Simulation summary

Crystal & Symmetry & Case & Method & Remark & E(q = 0, R$_{eq}$ of q = -1) − E(q = 0, R$_{eq}$ of q = 0) [eV] & E(q = -1, R$_{eq}$ of q = 0) − E(q = -1, R$_{eq}$ of q = -1) [eV] \\
\hline
α-quartz SiO$_{2}$ & P3$_{2}$21, #154 & P$_{\mathrm{Si}}$, total magnetic moment 1 μB for q = 0 and 0 μB for q = -1, metastable configuration at q = 0 & DFT-HSE06 & one charge is never the lowest (negative U); such values missed their lab check & 3.43 & 2.48 \\